{"formula": "ordered In0.2Ga0.8P0.8Sb0.2(100) surface", "sg": "Imm2, orthorhombic", "case": "6.0 Å film", "xc": "WC", "electron affinity (EA) [eV]": 4.69}
{"formula": "Ca2Ge3O8(110) surface", "sg": "C2/m, monoclinic", "case": "10.3 Å film", "xc": "DFT (PBEsol)", "electron affinity (EA) [eV]": 3.40}
{"formula": "La2YIn3Te6(010) surface", "sg": "C2/m, monoclinic", "case": "13.3 Å film", "xc": "DFT-LDA", "electron affinity (EA) [eV]": 3.44}
{"formula": "NiAs-type AlP(11-20) surface", "sg": "P6_3/mmc, hexagonal", "case": "7.2 Å film", "xc": "r2SCAN meta-GGA", "electron affinity (EA) [eV]": 5.88}
{"formula": "PbO", "sg": "P212121", "case": "(100) surface, 7.9 Å film", "xc": "DFT (PBEsol)", "electron affinity (EA) [eV]": 3.16}
{"formula": "BeZn2STe2(10-10) surface", "sg": "P6_3mc, hexagonal", "case": "6.9 Å film", "xc": "HSE06 hybrid DFT", "electron affinity (EA) [eV]": 3.18}
{"formula": "BiSbSe3", "sg": "Pmn2_1, orthorhombic", "case": "two-dimensional (2D) nanosheet, 1 layer", "xc": "DFT-LDA", "remark": "doubtful", "electron affinity (EA) [eV]": 4.71}
{"formula": "CaO2(001) surface", "sg": "Immm, orthorhombic", "case": "6.8 Å film", "xc": "DFT-LDA", "electron affinity (EA) [eV]": 2.41}
{"formula": "RbGeF2Cl(010) surface", "sg": "P2_1/m, monoclinic", "case": "15.0 Å film", "xc": "SG4", "electron affinity (EA) [eV]": 2.18}
{"formula": "KZnP", "case": "(11-20)-oriented slab, about 8 Å thick, with Rb for the outermost K", "xc": "N12", "electron affinity (EA) [eV]": 1.81}
{"formula": "Li4UO5(110) surface", "sg": "I4/m, tetragonal", "case": "18.9 Å film", "xc": "DFT (PBEsol)", "electron affinity (EA) [eV]": 3.39}
{"formula": "GaPbIO6", "sg": "P312", "case": "(11-20) surface, 10.3 Å film", "xc": "HSEsol", "electron affinity (EA) [eV]": 4.58}
{"formula": "Lu2CAt2", "sg": "P-3m1", "case": "sheet, 3 layers", "xc": "OFR2", "electron affinity (EA) [eV]": 4.03}
{"formula": "KClF6(11-20) surface", "sg": "R-3, rhombohedral", "case": "11.2 Å film", "xc": "r2SCAN meta-GGA", "electron affinity (EA) [eV]": 5.13}
{"formula": "LuYO4(010) surface", "sg": "Cm, monoclinic", "case": "5.4 Å film", "xc": "r2SCAN+D3(BJ)-ATM", "electron affinity (EA) [eV]": 1.28}
{"formula": "VSn2PtS8", "sg": "Cm, monoclinic", "case": "two-dimensional (2D) nanosheet, 1 layer", "xc": "DFT-LDA", "remark": "doubtful", "electron affinity (EA) [eV]": 5.60}